DFT results

- amorphous InGaZnO4 (cooled at 270 K/ps), O atom (neighbours Ga at 1.85 Å (which has 4 O), Ga at 1.96 Å (4 O), Zn at 2.00 Å (4 O); 2.29 Å from the defect) at an O vacancy (charge +2; the missing O was bonded to 1 In, 1 Ga and 1 Zn; nearest metals In at 1.9 Å, Zn at 2.0 Å, Ga at 2.5 Å, Ga at 3.1 Å and Ga at 3.3 Å), 1 eV broadening, energy scale calibrated to ZnO's measured peak: r2SCAN with half a core hole (remark: not checked against measurements; a learned potential made the glass) absolute height of the 1st of 4 peaks in the oxygen K-edge absorption spectrum 1.45 Mb, σ_peak (O K-edge, 2nd of 4 peaks) 1.07 Mb, σ_peak (O K-edge XAS, peak 3 of 4) 0.60 Mb, O K-edge NEXAFS peak height (absolute cross section, 4th of 4 peaks) 0.50 Mb
- amorphous HfO2 surface bearing 6.7 OH groups per nm², reaction butanal → butanal* (bound by its C and its O), 1.19 nm² of surface per supercell: rev-vdW-DF2//r2SCAN+rVV10 (remark: not checked against measurements; one patch of a glass that a learned potential made) reaction energy before product desorption, relative to the separated reactants -0.67 eV
- amorphous Al2O3 surface bearing 7.2 OH groups per nm², reaction [C6H5N]H* + AlMe3 → [C6H5N]AlMe2* + CH4 (AlMe3 = trimethylaluminium) at a full inhibitor layer of aniline (bound by aniline + OH* → C6H6N* + H2O; 4.5 per nm²), 1.11 nm² of surface per supercell: ωB97M-V//r2SCAN+rVV10 (remark: not checked against measurements; one patch of a glass that a learned potential made; the slab has a lower form) TS energy relative to separated reactants 1.46 eV, reaction barrier from the adsorbed state 1.99 eV, reaction energy before product desorption, relative to the separated reactants 0.17 eV, reaction energy from the separated reactants to the separated products -0.15 eV
- clean Ru(0001), reaction AlMe2(OiPr) → AlMe(OiPr)* + Me* (AlMe2(OiPr) = isopropoxodimethylaluminium) at a full inhibitor layer of (dimethylamino)trimethylsilane (bound by SiMe3(NMe2) → SiC5H14N* + ½ H2; 1.9 per nm²), less one molecule per cell,, 1.57 nm² of surface per supercell: rev-vdW-DF2//r2SCAN+rVV10 (remark: not checked against measurements) reaction energy before product desorption, relative to the separated reactants -2.50 eV
- low-cristobalite SiO2 (101) facet terminated by single silanols at 4.9/nm², C atom (in C8H19MoN2O; bonded to N and 3 C; one of 2 alike) of the adsorbed product of the step O-Mo(NtBu)2(NMe2)* + H2O → O-Mo(NtBu)2(OH)* + HNMe2 (earlier: Mo(NtBu)2(NMe2)2 binds at O-H and loses NMe2 as HNMe2), adsorption density 0.61 nm⁻²: PBEsol ΔSCF on r2SCAN+rVV10 geometries (remark: not checked against measurements; the product may have lower forms) core-level C 1s binding-energy shift (relative to C bonded to N and 3 C in gaseous Mo(NtBu)2(NMe2)2) 0.39 eV
- Si, Cr_Si defect, charge -1, spin 3/2, about C3v symmetry, nucleus: Si with 4 Si at 2.34 to 2.36 Å, 5.86 Å from the atom with the most spin, mean of 3 alike: HSE net unpaired spin inside the atomic Voronoi polyhedron 0.005 electrons, s-orbital spin population in the atom's PAW sphere 0.001 electrons, l = 1 component of the spin population in the atom's PAW sphere 0.002 electrons
- zinc-blende SiGe, Cu_Si defect, an ordered alloy, charge -2, spin 1/2, about Cs symmetry, nucleus: Si with 4 Ge at 2.39 to 2.41 Å, 5.96 Å from the atom with the most spin: r2SCAN on HSE06 geometries net unpaired spin inside the atomic Voronoi polyhedron 0.013 electrons
- splitting of adsorbed CHNH2 into adsorbed CHNH and one hydrogen adatom on the silicon-terminated (10-11) plane of hexagonal MoSi2: r2SCAN+rVV10//rev-vdW-DF2 (remark: the same calculation in rev-vdW-DF2 missed its lab check) intrinsic activation energy of the surface step, from the adsorbed reactant 1.00 eV